aminated (001) facet of monoclinic HfO2 with bridge sites occupied by NH2 at 3.8 groups/nm² and OH at 3.8 groups/nm², reaction O-H* + Ru(EtCp)2 → O-Ru(EtCp)* + EtCpH (Ru(EtCp)2 = bis(ethylcyclopentadienyl)ruthenium), 10 Pa gas pressure, 1.06 nm² cell; transition-state theory on rev-vdW-DF2//r²SCAN+rVV10 (remark: this method missed its lab check on sticking probabilities; a higher saddle may lie on the way; crowded by its periodic images; the slab has a lower form); Arrhenius activation energy of the reaction from the adsorbed state (250 °C): 2.23 eV; log10 of the rate constant of the reaction from the adsorbed state in s⁻¹ (250 °C): -8.3; log10 of the reverse rate constant in s⁻¹ (250 °C): 6.6; log10 of the reaction probability per collision (250 °C): -19.3